Calculations on La2Rh5ZnB2 (P4/mbm) with r2SCAN yield a free-carrier plasma frequency of 3.60 eV, an rms electron group velocity at EF of 4.83 ×10⁵ m/s, a ρ0λ product of 19.4 ×10⁻¹⁶ Ω m², a lowest plasma frequency ωp of 3.17 eV, a largest principal value of ωp of 4.34 eV and a resistivity scaling figure of merit ρλ for the best axis of 13.2 ×10⁻¹⁶ Ω m².
With r2SCAN, we obtain for Ba5Pt2 (C2/c) a free-carrier plasma frequency of 1.37 eV, an rms electron group velocity at EF of 2.02 ×10⁵ m/s, a ρ0λ product of 58.0 ×10⁻¹⁶ Ω m², a lowest plasma frequency ωp of 1.26 eV, a largest principal value of ωp of 1.48 eV and a resistivity scaling figure of merit ρλ for the best axis of 49.3 ×10⁻¹⁶ Ω m².
Calculations on AgCrOF4 (P-1) with r²SCAN+U yield a free-carrier plasma frequency of 1.93 eV, an rms electron group velocity at EF of 2.39 ×10⁵ m/s, a ρ0λ product of 43.6 ×10⁻¹⁶ Ω m², a lowest plasma frequency ωp of 0.45 eV, a largest principal value of ωp of 3.27 eV and a resistivity scaling figure of merit ρλ for the best axis of 16.7 ×10⁻¹⁶ Ω m².
With r2SCAN, we obtain for NdRhSi2 (Cmcm) a free-carrier plasma frequency of 4.93 eV, an rms electron group velocity at EF of 6.42 ×10⁵ m/s, a ρ0λ product of 13.6 ×10⁻¹⁶ Ω m², a lowest plasma frequency ωp of 3.00 eV, a largest principal value of ωp of 6.05 eV and a resistivity scaling figure of merit ρλ for the best axis of 9.17 ×10⁻¹⁶ Ω m².
Calculations on LaIrSiP (P4/nmm) with r2SCAN yield a free-carrier plasma frequency of 3.35 eV, an rms electron group velocity at EF of 5.02 ×10⁵ m/s, a ρ0λ product of 22.4 ×10⁻¹⁶ Ω m², a lowest plasma frequency ωp of 3.31 eV, a largest principal value of ωp of 3.44 eV and a resistivity scaling figure of merit ρλ for the best axis of 20.4 ×10⁻¹⁶ Ω m².
With r2SCAN, we obtain for La2Ni4Ga3Sn (P-4m2) a free-carrier plasma frequency of 3.92 eV, an rms electron group velocity at EF of 3.92 ×10⁵ m/s, a ρ0λ product of 13.8 ×10⁻¹⁶ Ω m², a lowest plasma frequency ωp of 2.89 eV, a largest principal value of ωp of 4.34 eV and a resistivity scaling figure of merit ρλ for the best axis of 11.1 ×10⁻¹⁶ Ω m².
With r2SCAN, we obtain for Th2NiB10 (Pbam) a free-carrier plasma frequency of 4.08 eV, an rms electron group velocity at EF of 5.04 ×10⁵ m/s, a ρ0λ product of 15.9 ×10⁻¹⁶ Ω m², a lowest plasma frequency ωp of 3.50 eV, a largest principal value of ωp of 4.35 eV and a resistivity scaling figure of merit ρλ for the best axis of 14.5 ×10⁻¹⁶ Ω m².
With r2SCAN, we obtain for Sr3Pt2Ge4 (C2/m) a free-carrier plasma frequency of 3.65 eV, an rms electron group velocity at EF of 6.57 ×10⁵ m/s, a ρ0λ product of 26.0 ×10⁻¹⁶ Ω m², a lowest plasma frequency ωp of 1.08 eV, a largest principal value of ωp of 5.10 eV and a resistivity scaling figure of merit ρλ for the best axis of 14.0 ×10⁻¹⁶ Ω m².
Calculations on Sr4Pd2Pt (R-3m) with r2SCAN yield a free-carrier plasma frequency of 2.51 eV, an rms electron group velocity at EF of 4.25 ×10⁵ m/s, a ρ0λ product of 35.4 ×10⁻¹⁶ Ω m², a lowest plasma frequency ωp of 2.49 eV, a largest principal value of ωp of 2.54 eV and a resistivity scaling figure of merit ρλ for the best axis of 34.4 ×10⁻¹⁶ Ω m².
With r2SCAN, we obtain for SrCaGa4 (Immm) a free-carrier plasma frequency of 3.94 eV, an rms electron group velocity at EF of 6.05 ×10⁵ m/s, a ρ0λ product of 20.5 ×10⁻¹⁶ Ω m², a lowest plasma frequency ωp of 3.20 eV, a largest principal value of ωp of 4.32 eV and a resistivity scaling figure of merit ρλ for the best axis of 17.4 ×10⁻¹⁶ Ω m².
With r²SCAN+rVV10, we obtain for BaCuGa (P-1) a free-carrier plasma frequency of 2.83 eV, an rms electron group velocity at EF of 4.19 ×10⁵ m/s, a ρ0λ product of 26.8 ×10⁻¹⁶ Ω m², a lowest plasma frequency ωp of 1.99 eV, a largest principal value of ωp of 3.26 eV and a resistivity scaling figure of merit ρλ for the best axis of 21.0 ×10⁻¹⁶ Ω m².
With r2SCAN, we obtain for Na3Cu4S4 (Pbam) a free-carrier plasma frequency of 2.03 eV, an rms electron group velocity at EF of 3.04 ×10⁵ m/s, a ρ0λ product of 42.3 ×10⁻¹⁶ Ω m², a lowest plasma frequency ωp of 0.26 eV, a largest principal value of ωp of 3.50 eV and a resistivity scaling figure of merit ρλ for the best axis of 14.5 ×10⁻¹⁶ Ω m².